DFT results

| Crystal | Symmetry | System | Functional | Remark | Result |
|---|---|---|---|---|---|
| InGaZnO4 in the amorphous phase | - | Zn atom (neighbours O at 1.93, 1.97, 2.05 and 2.11 Å; H at 1.73 Å; nearest metal In at 3.16 Å; 1.73 Å from the defect) at interstitial H (charge 0; as H on metal; nearest metals Zn at 1.7 Å, Zn at 2.7 Å, Zn at 2.8 Å, Ga at 2.9 Å and Zn at 3.0 Å) | r2SCAN | a learned potential made the glass; the isotropic part lacks core polarization; this form is never the stable one in HSE06 | Fermi contact term a_iso for ⁶⁷Zn -4.2 MHz; ⁶⁷Zn hyperfine principal value (smallest in magnitude) -7.3 MHz; ⁶⁷Zn hyperfine coupling Ayy (intermediate-magnitude principal value) 17.6 MHz; principal ⁶⁷Zn hyperfine coupling constant of largest magnitude -22.7 MHz |
| NHNH adsorbed on N-terminated ε-TaN(10-11) | - | - | detailed balance with unit sticking on r²SCAN+rVV10//rev-vdW-DF2 | the same calculation in rev-vdW-DF2 missed its lab check on binding energies | log10(kd/s⁻¹) for desorption at 200 °C -34.0; log10(kd/s⁻¹) for desorption at 300 °C -25.1; log10(kd/s⁻¹) for desorption at 400 °C -18.8 |
| InP | - | H on the P site, neutral, H relaxed off the site, like an interstitial beside a vacancy, 1e20 defects/cm³ | HSE06 (partly with r²SCAN force constants) + T-matrix and Boltzmann transport | the same calculation in r2SCAN missed its lab check | reduction in lattice thermal conductivity at 300 K 74 %; thermal resistivity increment ΔW (300 K) 40 m K/kW |
| rock-salt ZrN | - | C interstitial defect, in the lowest form on its migration path | PBEsol | not checked against measurements | V_rel 10.7 Å³ |
| clean W(110) surface | - | C atom (in C8H13Pt; bonded to H, 2 C and Pt) of reacted Pt(MeCp)Me3 (split into C8H13Pt (on W) and CH3 (on W)), coverage 0.88 per nm² | RPBE ΔSCF on r²SCAN+rVV10 geometries | not checked against measurements; other products may be lower | core-level C 1s binding-energy shift (relative to C bonded to H, 2 C and Pt in gaseous Pt(MeCp)Me3, 1.42, 1.43 and 2.33 Å from its heavy neighbours, after adding the adsorbate-free surface's work function) -0.90 eV |
| SiO2(101) (α-cristobalite) with a surface hydroxyl density of 4.9 nm⁻² in the form of single silanols | - | etch step (*O)3Si(OH) + HF(g) + H2O(g) → (*O)2SiF(OH) + *OH + H2O(g) (HF breaking the Si-O back bond, with H2O as the proton's relay), 1.63 nm² cell | r²SCAN+rVV10 | - | q_Bader(Si, reacting atom) at the TS 3.36 e; q_Bader(F, reacting atom) at the TS -0.86 e |
| isolated neutral Al–Ar atom pair | - | lowest electronic state found, positive if the Ar end is positive | scalar-relativistic r²SCAN | - | dipole moment at R = 0.125 Å -1.66 D; dipole moment at R = 0.15 Å -2.31 D; dipole moment at R = 0.2 Å -1.47 D; dipole moment at R = 0.25 Å 2.51 D; dipole moment at R = 0.3 Å 0.99 D; dipole moment at R = 0.35 Å -1.22 D |
| non-crystalline In–Ga–Zn oxide with [In]:[Ga]:[Zn] = 2:1:1 | - | Zn atom (bonded to 5 O at 1.98 to 2.26 Å), defect-free, quenched sample 4 | r2SCAN | such values missed their lab check; a learned potential made the glass | nuclear quadrupole coupling constant C_Q of ⁶⁷Zn -13.8 MHz; EFG asymmetry parameter η 0.58 |
| a 5-atom Au cluster on Ru(0001), with a full layer of H in fcc hollows | - | lowest flat-lying form | r²SCAN+rVV10 | the flat form isn't level | min. d(Au–Au), intracluster 2.72 Å; minimum distance to surface H atoms 1.88 Å; net Bader charge of the cluster -0.27 e; total Hirshfeld spin moment of the cluster 0.0 Bohr magnetons; cluster adhesion energy referenced to the unrelaxed gas-phase cluster in its supported shape (positive means bound) 5.53 eV |
| rutile-type TiO2 with 1 Y and 1 Ta substituted on the Ti sublattice per 8-formula-unit cell | - | lowest arrangement found, stress-free, space group Cm, the ideal rutile cell's axes a ≤ b | LDA | not checked against measurements; undoped rutile TiO2 comes out much too soft; includes local shifts around the defects | mean polar off-centring of titanium along the a axis 0.029 Å; polar displacement parallel to b averaged over titanium sites 0.029 Å; average Ti polar off-centering along c 0.003 Å |
| cubic Al | Fm-3m | Hf at a substitutional site | PBEsol + defect scattering theory | - | dρ_0/dc (c → 0) 5.49 μΩ cm per at.% |
| ligand substitution in water (C2O4²⁻ + [Fe(H2O)6]³⁺ ⇌ [Fe(C2O4)(H2O)4]⁺ + 2 H2O) | - | ligand, in any protonation state: oxalate | ωB97M-V/C-PCM//B3LYP-D4 with no outer waters | the same calculation in ωB97M-V/SMD missed its lab check | log₁₀ K_bind (25 °C) 39.2 |